r2SCAN+rVV10 predicts that a neutral $\mathrm{V_{Cd}}$ center in ordered Mg$_{0.5}$Hg$_{0.25}$Cd$_{0.25}$S [No. 121] (Cd-rich growth conditions) has a formation energy E$_f$ of 4.1 eV. r²SCAN predicts that Fe6CoSi [P4/mmm] has an average formation energy E$_f$ for a vacancy set of 1.38 eV. evGW0 gives BaGe$_2$P$_2$ [No. 105] a computed bandgap of 1.4 eV. r²SCAN gives SrCu2Al3 [P6/mmm] a square root of the Fermi-surface average of v_F² of 8.56 10⁵ m/s, a plasma frequency ω$_p$ along a of 5.32 eV, a plasma frequency ω$_p$ along b of 5.32 eV and a Drude plasma frequency for E ∥ c of 5.28 eV. the RPA on formation and cohesion (on r2SCAN's orbitals) predicts that MgSi [P21/m] has a RPA formation energy of -0.04 eV atom⁻¹ and a RPA atomization energy per atom of 2.96 eV atom⁻¹. PBEsol predicts that the (100) surface of Y2PtGe [P21/m] has a surface energy σ of 1.0 J/m^2. r²SCAN gives a (10-10) slab of Hf$_6$OsBi$_2$ [No. 189] an electron work function of 3.9 eV. r²SCAN predicts that the (10-11) surface of Ca7GeTa12O38 [R3] has a surface energy σ of 0.8 J/m^2.